Computed values

formula & symmetry & system & functional & remark & result & observed \\
\hline
triclinic Tl4Y7UCl28 & No. 1 & - & HSE06 & - & theoretical VBM–CBM gap 2.51 eV & - \\
pyrochlore Dy$_{2}$Ti$_{2}$O$_{7}$ & - & - & r²SCAN & - & V/N 11.7 Å³ per atom & - \\
Zn2InAl3Se8 & P1 & - & HSE06 & - & theoretical E$_{g}$ (direct) 2.86 eV; theoretical E$_{g}$ (with SOC) 2.75 eV & - \\
Hg5Cd5Se4S6 & P2 & - & r²SCAN+rVV10 & - & V/N 26.6 Å³ per atom & - \\
tetragonal BaZrIr$_{4}$Al$_{3}$ & #123 & - & r²SCAN & - & E$_{f}$ -0.75 eV atom⁻¹ & - \\
TiBr3 & Fddd & - & rev-vdW-DF2 & - & crystallographic density D$_{x}$ 4.47 g/cc; electronic density of states at the Fermi level N(E$_{F}$) 0.62 per eV per atom & TiBr3 (phase not stated): density 4.24 g/cm³ (293 K, pycnometry) \\
Sr2Ge4TeO12 & P4/nbm & - & r²SCAN & - & net spin moment 0.00 μB/atom & - \\
tetragonal Ca$_{2}$CuAlO$_{4}$ & #123 & - & r²SCAN & - & E$_{f}$ -2.70 eV atom⁻¹ & - \\
trigonal HfMo$_{2}$O$_{8}$ & #163 & (0001) slab & r²SCAN+rVV10 & - & specific surface energy 0.25 J/m2 & - \\
cubic Sm$_{2}$Zr$_{2}$O$_{7}$ & #227 & - & HSE06 & 4f levels left out & theoretical VBM–CBM gap 4.84 eV & - \\
monoclinic (As$_{4}$SeS$_{2}$)(As$_{4}$S$_{3}$)$_{2}$ & #8 & - & r²SCAN+rVV10 & - & net spin moment 0.00 μB/atom & - \\
hexagonal KMnP$_{3}$O$_{9}$ & #188 & - & r²SCAN+U & - & surface oxygen vacancy formation energy 3.46 eV & - \\